DFT results

Crystal, Space group, System, Method, Remark, Result
Mg2ZnO3, P-3m1, +2.4% biaxial strain in the (0001) plane, DFT-LDA, -, volume per atom 9.5 Å³ per atom
MgSnO3, I4/mcm, -, SCAN, doubtful: it includes the strain energy of another functional's geometry, formation enthalpy -1.97 eV per atom
Ag3AuCu2Sn2, Amm2, at 10 GPa, MACE-MPA-0 (machine-learned potential), -, volume per atom 16.3 Å³ per atom
La2MoSbSe2, P-4m2, at 1 GPa, AM05, -, D(E) averaged from about 0.2 eV below to about 0.2 eV above E_F 0.848 states/eV per atom
ScAl5N6, R3, +1% biaxial strain in the (11-20) plane, DFT-LDA, -, volume per atom 10.9 Å³ per atom
SnSiGe2, Fmm2, -, optB88-vdW, -, D(E) averaged from about 0.2 eV below to about 0.2 eV above E_F 0.055 states/eV per atom
Pt5Co4Pd, P4/m, on the lattice of Fe5Co4Pd, DFT (PBEsol), -, D(E) averaged from about 0.2 eV below to about 0.2 eV above E_F 1.709 states/eV per atom; spin polarization P close to the Fermi level -39.33 %; largest local spin magnetic moment μ_spin 1.095 μB
Fe2PtNi, P2/m, -, DFT (PBE), -, total magnetic moment per atom 1.61 μB per atom